First-principles data

## TiCpCl3 adsorbed on Al-terminated Al3Ti(110) precovered with 7.1 CH3 per nm², 1.4 nm² cell
rev-vdW-DF2 results
remark: an adsorbed state may be short-lived; the layer has a lower arrangement that the search missed; the layer is metastable
length of the longest Ti-C bond within the adsorbed species: 2.37 Å
length of the C–C bond in the adsorbed state: 1.42 Å
d_Ti–Cl of the adsorbed species: 2.23 Å